Calculated properties

1. atomic Br adsorbed on Al-terminated Al3Ta(110) precovered with 8.6 C per nm², 1.4 nm² cell: rev-vdW-DF2 (remark: the surface itself rearranges; the layer rearranges into a lower form than its reference; the layer has a lower arrangement that the search missed; may include a further rebuilding of the surface) minimum adsorbate–surface Br–Al distance 2.46 Å